DFT results

Task: estimate the LAK + Landauer transport result for the (22-49)[1-100] symmetric tilt grain boundary of hcp Ru (remark: the same calculation in r2SCAN missed its lab check).
Answer: specific resistance 0.695 fΩ m², average electron reflection coefficient 55.2 % and Landauer conductance per unit area 0.7940 ×10¹⁵ S/m²

Q: What does LAK on r2SCAN geometries give for a Ga atom (bonded to 4 O at 1.84 to 1.88 Å) in low-density amorphous InGaZnO4 (4.75 g/cm³) (sample 8, generated by quenching, no defect introduced) (remark: such values missed their lab check; a learned potential made the glass)?
A: The C_Q (e²qQ/h) of ⁷¹Ga is -8.9 MHz.

Task: estimate the HSE06+rVV10 on r2SCAN+rVV10 geometries result for one Cu adatom on freestanding perfect 1H-WSe2 monolayer with the in-plane lattice expanded by 2% biaxially (remark: the same calculation in r2SCAN+rVV10 missed its lab check).
Answer: Eb at the lowest-energy site, relative to the free atom (positive = bound) 1.04 eV and saddle-point energy for passing through, measured from the free-atom limit 0.63 eV

Q: What does optB88-vdW//rev-vdW-DF2 give for Si-terminated TaSi2(10-12) with an adlayer of CH3O (lateral cell area: 1.53 nm²) (remark: not checked against measurements)?
A: The integral formation energy per adsorbate at 0.7 nm⁻² coverage, vs. CH4(g), H2O(g) and H2(g) is -0.29 eV, the integral formation energy per adsorbate at 2.6 nm⁻² coverage, vs. CH4(g), H2O(g) and H2(g) is -0.20 eV, the integral formation energy per adsorbate at 3.9 nm⁻² coverage, vs. CH4(g), H2O(g) and H2(g) is -0.17 eV, the integral formation energy per adsorbate at 5.2 nm⁻² coverage, vs. CH4(g), H2O(g) and H2(g) is -0.17 eV and the integral formation energy per adsorbate at 6.5 nm⁻² coverage, vs. CH4(g), H2O(g) and H2(g) is -0.12 eV.

Task: estimate the optB88-vdW on rev-vdW-DF2 geometries result for an ordered monolayer of the thiol C12H10S (R-SH → RS* + ½ H2, R = biphenyl-4-yl) on clean Au(111) (areal density 3.92 nm⁻², 2-molecule supercell) (remark: this kind of calculation missed its lab check; without the metal adatoms that real thiolates bind; such changes were mostly too negative; noisy by about 0.05 eV; without the herringbone reconstruction).
Answer: work function change upon coating -1.33 eV

Q: What does HSE06 hybrid DFT give for antimony incorporated on the germanium sublattice (Sb_Ge) in zinc-blende Ge0.5Si0.5 (ordered model, q = +1)?
A: The distance between Sb and its 4 nearest Si neighbours is 2.56 angstrom and the radial force constant kr between Sb and each of its 4 nearest Si neighbours is 7.4 eV/Å².

Task: estimate the r2SCAN on r2SCAN+rVV10 geometries result for a free-standing (110) film of 6 cation layers cut from tetragonal (P42/nmc) Hf0.5Zr0.5O2 (indexed on a 3.6 × 3.6 × 5.2 Å cell, Hf and Zr in alternate planes, 2×1 cell, bare, held to its symmetry) (remark: not checked against measurements; keeps its phase only while its symmetry is held).
Answer: surface formation energy (mean of both faces) 1.9 J m-2, energy with respect to the bulk monoclinic (P21/c) phase 637.7 meV per cation and absolute vacuum-level difference between the two surfaces 0.00 eV

Q: What does r2SCAN-D4//ωB97X-D3(BJ) give for the gas-phase dissociative ionization e⁻ + InMe2(OtBu) → InMe(OtBu)⁺ + CH3 + 2 e⁻ (remark: not checked against measurements)?
A: The thermochemical onset at 0 K is 8.67 eV.